Simulation summary

L12 FePt$_3$ | DFT-r2SCAN | root-mean-square displacement of Fe along one axis at 298 K 0.073 angstrom | root-mean-square displacement of Pt along one axis at 298 K 0.064 angstrom
tetragonal ZrOS (space group P4/nmm) | r²SCAN + SOC | intrinsic carrier conc. (T = 600 K) 5.3e+14 per cm³ | intrinsic carrier conc. (T = 900 K) 4.4e+16 per cm³
Ag3AsSe4 (space group Pmn21) | r²SCAN+rVV10 | formation energy per atom -0.09 eV/atom
α-B (space group R-3m), electrons | PBEsol on HSE06 bands (remark: The power factor isn't converged with the carriers' mesh of wavevectors) | carrier drift mobility in the a direction at 300 K 340 cm²/(V s) | drift mobility along the c axis at 300 K 130 cm²/(V s)